Calculated properties

With DFT (r2SCAN), we obtain for hexagonal Al3Be4Y4Si in P-6m2 a mass density of 3.68 g/cc, an E_hull (compound itself excluded from the hull) of 101 meV per atom, an atomisation energy per atom of 4.30 eV per atom and a density of states at the Fermi energy of 0.62 per eV per atom.

Calculations on rhombohedral ordered Sn0.5Ge0.5Te0.5Se0.5 in R3m with r2SCAN+rVV10 yield a mass density of 6.00 g/cc and an atomisation energy per atom of 3.39 eV per atom.

Calculations on GeSb2Te in R3m with r2SCAN+rVV10 yield a mass density of 6.19 g/cc, an E_hull (compound itself excluded from the hull) of 39 meV per atom and an atomisation energy per atom of 3.05 eV per atom.

With DFT (r2SCAN), we obtain for rhombohedral MnCrV2Si in R3m a mass density of 6.36 g/cc, an E_hull (compound itself excluded from the hull) of -5 meV per atom and an atomisation energy per atom of 4.53 eV per atom.

With r2SCAN+rVV10, we obtain for orthorhombic Sn2PtTl2Cs2Te9 in Fmmm a mass density of 6.65 g/cc, an E_hull (compound itself excluded from the hull) of 44 meV per atom and an atomisation energy per atom of 3.11 eV per atom.

Calculations on cubic TmS in Fm-3m with r2SCAN+rVV10 yield a mass density of 8.55 g/cc and a density of states at the Fermi energy of 0.40 per eV per atom.

Calculations on La4Cu2O9 in Pbcn with r2SCAN+U yield a mass density of 6.19 g/cc and an E_hull (compound itself excluded from the hull) of 11 meV per atom.

With r2SCAN+U, we obtain for tetragonal WSr3O6 in I4_1/a (no spin) a mass density of 6.29 g/cc.